DFT results

| formula | space group | case | experiment | theory | remark | result |
|---|---|---|---|---|---|---|
| Ba3SnN | P4/mmm | - | - | r²SCAN | the magnetic order is undecided | magnetic moment per atom 0.16 μB per atom |
| SrCu2As2 | I4/mmm | (001) surface, slab: large | - | RPBE | - | ΔE_O (RPBE) 0.32 eV |
| zirconium tantalum carbide Zr₃Ta₂C₅ | R3̄m, #166 | - | - | r²SCAN | - | Wulff shape elongation 1; degree of flatness of the equilibrium particle shape 1; relative area of the most exposed facet family in the Wulff construction 100 %; Wulff-shape surface energy Σγ_hkl A_hkl/ΣA_hkl 1.631 J m⁻²; nanoparticle formation energy (size 5 nm) -0.732 eV atom⁻¹; sphericity of the Wulff shape 0.81 |
| calcium ruthenium oxide CaRu₂O₆ | P3̄1m, #162 | - | - | r²SCAN | - | density 4.93 g cm⁻³; ΔE vs. competing phases -43 meV per atom; E_coh per atom 5.18 eV atom⁻¹ |
| Be₂Pb₂SbP₃ | C2, #5 | - | - | r²SCAN | - | cell volume per atom 22.8 Å³ per atom |
| Al₁₇O₂₁N₃ | P1, #1 | Be substituting for Al | - | the study of a defect (r²SCAN, along one configuration coordinate) | - | total Huang-Rhys (HR) factor of the defect centre 21.2; width of the acceptor-related luminescence band at room temperature 0.82 eV |
| chalcopyrite AgGaTe₂ | - | - | band gap = 1.32 eV (chalcopyrite, 298 K, direct), density = 6.08 g/cm³ (chalcopyrite, 298 K) | HSE06 | - | calculated smallest valence-to-conduction band separation at the same k-point 1.19 eV; density 5.82 g cm⁻³; ΔE vs. competing phases -61 meV per atom |
| manganese niobium oxide Mn₃Nb₆O₁₁ | P3̄m1, #164 | - | - | HSE06 | - | calculated smallest valence-to-conduction band separation at the same k-point 1.67 eV |
| magnesium cadmium zinc telluride Mg₂CdZn₂Te₅ | I4̄m2, #119 | - | - | r²SCAN+rVV10 | - | density 4.91 g cm⁻³; ΔE vs. competing phases 15 meV per atom; E_coh per atom 2.80 eV atom⁻¹ |
| scandium tantalum germanide Sc₂Ta₃Ge₄ | Pnma, #62 | (010)-oriented surface | - | r²SCAN | - | surface formation energy 1.66 J m⁻² |
| potassium holmium telluride KHoTe₄ | P4/nbm, #125 | - | - | HSE06 | 4f levels left out | calculated band-gap energy 0.63 eV |
| ZrSe2S | P21/m | start: HSE06 | - | G₀W₀@HSE06 | - | min. Eg^dir (G0W0, HSE06 start) 1.53 eV; difference between the lowest direct and fundamental band gaps (E_dir − Eg) from G₀W₀ on top of HSE06 0.08 eV |
| Si₃As₄ | P4̄3m, #215 | - | - | HSE06 | - | calculated smallest valence-to-conduction band separation at the same k-point 1.03 eV; calculated E_gap with SO coupling 0.92 eV |
| Mg₇Sc₁₆SbO₃₂ | P4̄3m, #215 | - | - | r²SCAN0 | - | calculated band-gap energy 0.00 eV |
| zirconium oxide Zr₅O₂ | C2/c, #15 | (100)-oriented surface | - | r²SCAN | - | electron work function 3.31 eV |
| AcSb | Fm-3m | - | - | r²SCAN+rVV10 | - | formation energy -1.50 eV atom⁻¹ |